Computed values

[LDA] Sn4SSe7 [C2, monoclinic], at the lattice parameters of Ge4SSe7: mean electron mass = 0.42 electron masses